First-principles data

Q: What does r²SCAN give for the (121) facet of lanthanum palladium phosphide LaPd$_5$P$_2$ in Immm, No. 71?
A: The surface energy is 1.1 J/m2.

Task: estimate the r²SCAN result for the (010) surface of SrPdCd2 in Cmcm.
Answer: surface energy 0.7 J/m2

Task: estimate the r2SCAN+rVV10 result for Sr$_2$CuO$_2$Cl (0001) in R$\bar{3}$m, No. 166.
Answer: surface energy 0.7 J/m2

Task: estimate the r2SCAN+rVV10 result for ordered Mg$_{0.2}$Cd$_{0.8}$S (001) in I$\bar{4}$m2, No. 119.
Answer: surface energy 0.8 J/m2